Computed values

1. MoS3 in No. 2: r2SCAN+rVV10 ΔE_f -0.5 eV atom⁻¹; vs measured: MoS3 (phase not stated): formation enthalpy -61.2 kcal/mol (298 K)
2. InGaO3 in No. 160: HSE ΔE_f -1.8 eV atom⁻¹
3. Nb2GeB2 in R-3m: r²SCAN ΔE_f -0.6 eV atom⁻¹
4. ordered KSn0.5Ge0.5H3 in No. 26: r2SCAN+rVV10 ΔE_f -0.2 eV atom⁻¹
5. Ca2ThTe4 in Cmmm: r²SCAN ΔE_f -1.7 eV atom⁻¹
6. LaTeF in No. 194: r2SCAN+rVV10 ΔE_f -3.1 eV atom⁻¹
7. BaAg2SnAs in No. 107: r2SCAN+rVV10 ΔE_f -0.5 eV atom⁻¹
8. Li2MgH4 in No. 65: r2SCAN+rVV10 ΔE_f -0.4 eV atom⁻¹
9. CsTlI2 in No. 123: r2SCAN+rVV10 ΔE_f -1.2 eV atom⁻¹
10. Zn(OH)F in No. 31: r²SCAN ΔE_f -1.8 eV atom⁻¹
11. SrAu3Ge in No. 107: r²SCAN ΔE_f -0.5 eV atom⁻¹
12. TaPb4Se2 in No. 164: r2SCAN+rVV10 ΔE_f -0.4 eV atom⁻¹
13. PtTi3N2 in P63/mmc: r²SCAN ΔE_f -1.6 eV atom⁻¹
14. half-Heusler ScAuSn in F-43m: r²SCAN ΔE_f -0.8 eV atom⁻¹
15. BaTh2Pd3P3 in P-6m2: r²SCAN ΔE_f -1.3 eV atom⁻¹
16. α-CrO(OH) in No. 160: r2SCAN+rVV10 ΔE_f -2.0 eV atom⁻¹; vs measured: Cr2O3(H2O) (phase not stated): formation enthalpy -360 kcal/mol (298 K)
17. WO2Cl2 in No. 26: r2SCAN+D4 ΔE_f -1.8 eV atom⁻¹; vs measured: WO2Cl2 (phase not stated): formation enthalpy -791 kJ/mol (single crystal)
18. InGa2Se3 in Cmcm: r2SCAN+rVV10 ΔE_f -0.7 eV atom⁻¹
19. TbSc4S5 in I4/m: GGA-PBEsol ΔE_f -2.0 eV atom⁻¹
20. CsPd2AuTe4 in No. 65: GGA-PBE ΔE_f -0.4 eV atom⁻¹
21. YHf2TaO8 in No. 13: r²SCAN ΔE_f -3.6 eV atom⁻¹
22. Ni3ZnGa2 in No. 191: r²SCAN ΔE_f -0.3 eV atom⁻¹
23. NaLi2H3 in No. 164: r²SCAN ΔE_f -0.4 eV atom⁻¹
24. ordered InTe0.5Se0.5 in No. 186: HSE ΔE_f -0.5 eV atom⁻¹
25. ScPd2Si2 in I4/mmm: r²SCAN ΔE_f -0.8 eV atom⁻¹
26. ZnAs in No. 61: r2SCANh ΔE_f -0.2 eV atom⁻¹
27. YAlGe in P63/mmc: r²SCAN ΔE_f -0.6 eV atom⁻¹
28. Zr3Sn in No. 139: r²SCAN ΔE_f -0.4 eV atom⁻¹
29. PdAl2 in No. 225: GGA-PBEsol ΔE_f -0.6 eV atom⁻¹
30. AgV2O6 in No. 2: r2SCAN+rVV10 ΔE_f -2.0 eV atom⁻¹
31. Li4PdHg2Cd in R3m: r²SCAN ΔE_f -0.4 eV atom⁻¹
32. Li2CeN2 in P-3m1: r2SCAN+rVV10 ΔE_f -1.2 eV atom⁻¹